Crystal; Case; Method; Remark; Shift of the electron barrier (doped less clean) [eV]
N in place of Si at the interface of NiSi(100) on Si(111); 1.3×10¹⁴ per cm²; DFT-HSE06; "another sort of site lies lower; a coarse k-mesh; an idealized interface; the same calculation in r2SCAN failed its lab check"; -0.04
La substituting for Ti at the TiSi(010)/Si(110) interface; 0.8×10¹⁴ per cm²; DFT-r2SCAN; "an idealized interface; this method failed its lab check"; -0.01
TiN(001)/In0.5Ga0.5As(001) interface with W substituted for Ti; 0.72×10¹⁴ per cm²; DFT-r2SCAN; "the Fermi level reaches a band edge; an idealized interface; this method failed its lab check on Si and Ge"; -0.05
TiN(001)/Si(001) interface with Sn substituted for Si; 1.35×10¹⁴ per cm²; DFT-HSE06; "a coarse k-mesh; an idealized interface; the same calculation in r2SCAN failed its lab check"; -0.01
C49-TiSi2(010)/Si(001):B_Si, interface site; 1.69×10¹⁴ per cm²; DFT-HSE06; "another sort of site lies lower; an idealized interface; the same calculation in r2SCAN failed its lab check"; 0.42
ZrB2(0001)/GaN(0001) interface with Zn substituted for Ga; 2.85×10¹⁴ per cm²; DFT-HSE06; "a lone dopant may differ; an idealized interface; the same calculation in r2SCAN failed its lab check on Si and Ge"; 0.09
Zn_Ga substitutional defect at the TiN(111)/GaN(10-10) heterointerface; 3.03×10¹⁴ per cm²; DFT-HSE06; "a lone dopant may differ; an idealized interface; the same calculation in r2SCAN failed its lab check on Si and Ge"; 0.73
Sb in place of Ge or Si at the interface of PtSi(110) on Si0.5Ge0.5(111); 1.25×10¹⁴ per cm²; DFT-HSE06; "the Fermi level reaches a band edge; a lone dopant may differ; an idealized interface; the same calculation in r2SCAN failed its lab check"; -0.21
interfacial H interstitial, NiSi(212) on Si(001); 1.69×10¹⁴ per cm²; DFT-HSE06; "a nearly equal site gives another shift; an idealized interface; the same calculation in r2SCAN failed its lab check"; 0.05
Al substituting for Ge at the NiGe(101)/Ge(111) interface; 1.79×10¹⁴ per cm²; DFT-HSE06; "a coarse k-mesh; an idealized interface; the same calculation in r2SCAN failed its lab check"; 0.05
interfacial As occupying an Ge-or-Si site in the CoSi2(001)/Si0.5Ge0.5(001) contact; 0.81×10¹⁴ per cm²; DFT-r2SCAN; "a nearly equal site gives another shift; an idealized interface; this method failed its lab check"; -0.12
Se substituting for Si at the NiSi(212)/Si(001) interface; 0.56×10¹⁴ per cm²; DFT-r2SCAN; "an idealized interface; this method failed its lab check"; -0.10